Simulation summary

We ran r2SCAN meta-GGA on an O atom (bonded to 1 In, 1 Ga and 2 Zn; to 1 Ga and 2 Zn without the defect; 2.77 Å from the defect) at interstitial H (charge -1; as H on metal; nearest metals In at 1.8 Å, Ga at 2.0 Å, Ga at 2.6 Å, Zn at 2.8 Å and In at 3.4 Å) in a-In–Ga–Zn–O with cation ratio In:Ga:Zn = 5:1:3 (remark: such values missed their lab check; a learned potential made the glass; usually not the lowest form at this charge) and found that its oxygen-17 quadrupolar coupling C_Q is -3.04 MHz and its asymmetry η<sub>Q</sub> of the quadrupole coupling tensor is 0.43.

When the decomposition of surface-bound CH₂CHC(O)CCHC to surface-bound CHCHC(O)CCHC and hydrogen adatom on Mo(110) is calculated with harmonic transition-state theory on RPBE//rev-vdW-DF2, the log₁₀ of the forward rate constant k<sub>f</sub> (s⁻¹) at 200 °C is 8.1, the log₁₀ of the forward rate constant k<sub>f</sub> (s⁻¹) at 300 °C is 9.0, the log₁₀ of the forward rate constant k<sub>f</sub> (s⁻¹) at 400 °C is 9.6 and the log10 of the reverse rate constant in s⁻¹ at 300 °C, per site at unit coverages is 4.1.

We ran r²SCAN+rVV10 on an N atom (in C3H10NOSi; bonded to 2 C and Si; accepting an H bond from O) of the adsorbed product of the step O-SiMe2(NMe2)* + H2O → O-SiMe(NMe2)(OH)* + CH4 (earlier: SiMe2(NMe2)2 binds at O-H and loses NMe2 as HNMe2) on hydroxylated α-cristobalite SiO<sub>2</sub>(101) (single silanols, 4.9 OH/nm²) (adsorbed at a surface density of 0.61 × 10¹⁴ per cm²) (remark: the product may have lower forms) and found that its minimum N–C bond length is 1.46 Å, its d<sub>max</sub>(N–C) is 1.47 Å, its internuclear distance of the nitrogen-silicon bond is 1.73 Å, its H···acceptor distance of the hydrogen bond accepted from O is 2.01 Å and its height relative to the topmost heavy atom of the surface before adsorption is 1.7 Å.

We ran LAK on r²SCAN geometries on an O atom (neighbours Zn at 1.90 Å (which has 4 O), Zn at 1.91 Å (4 O), Zn at 1.92 Å (4 O); 3.19 Å from the defect) at an O vacancy holding one H (charge +1; as H on metal; the missing O was bonded to 1 Ga and 2 Zn; nearest metals Ga at 1.7 Å, Zn at 1.9 Å, Zn at 2.9 Å, Ga at 3.4 Å and Zn at 3.4 Å) in amorphous In-Ga-Zn oxide (In:Ga:Zn = 1:1:4) (remark: such values missed their lab check; a learned potential made the glass) and found that its oxygen-17 quadrupolar coupling C_Q is 3.79 MHz and its asymmetry η<sub>Q</sub> of the quadrupole coupling tensor is 0.63.

We ran HSE06 hybrid DFT on a missing O atom in monoclinic zirconium(IV) oxide (space group P2<sub>1</sub>/c, no. 14) (charge +1, spin 1/2, on the O site with 3 Zr at a mean 2.09 Å, about C1 symmetry, nucleus: Zr with 6 O at 2.05 to 2.17 Å, 4.15 Å from the atom with the most spin) (remark: hardly checked against measurements for such a metal; the orbital term is left out, and may be large; the isotropic part lacks core polarization) and found that its ⁹¹Zr anisotropic hyperfine coupling constant b (A∥ = a + 2b) is -8.82 MHz.

When wurtzite ZnO with Ca on 25% of the cation sites ((0001) film at 0% biaxial strain, one quasi-random Zn36Ca12O48 cell) is calculated with r²SCAN+rVV10 (remark: not checked against measurements), the lattice parameter a is 3.370 Å and the lattice constant c is 5.202 Å.

When an In atom (bonded to 4 O and 1 H; to 5 O without the defect; 1.92 Å from the defect) at an O vacancy holding one H (charge -1; as H on metal; the missing O was bonded to 3 In and 1 Ga; nearest metals Zn at 1.4 Å, In at 1.8 Å, In at 2.3 Å, Ga at 3.0 Å and Ga at 3.5 Å) in InGaZnO<sub>4</sub> in a low-density amorphous state at 5.53 g/cm³ is calculated with HSE06 on r²SCAN geometries (remark: such values missed their lab check, which had only other elements; a learned potential made the glass; metals trap two of the electrons, and in HSE06 such forms are almost never as stable as charge +1; includes a lasting rearrangement of the glass; the sign means little, as η is near 1), the ¹¹⁵In quadrupole coupling C_Q (eQV_zz/h) is 248 MHz.

We ran RPBE ΔSCF on r²SCAN+rVV10 geometries on a C atom (in C9H15Pt; bonded to 3 C and Pt, and to Ru of the surface) of the adsorbed product of the step Pt(MeCp)Me3 → C9H15Pt* + H* (Pt(MeCp)Me3 dissociates at a C-H bond of the ring's methyl) on (2×2)-O_hcp/Ru(0001) at θ_O = 0.25 (adsorbed at a surface density of 0.99 × 10¹⁴ per cm²) (remark: not checked against measurements; the product may have lower forms) and found that its core-level C 1s binding-energy shift (relative to C bonded to 3 C and Pt in gaseous Pt(MeCp)Me3, after adding the adsorbate-free surface's work function) is -0.61 eV.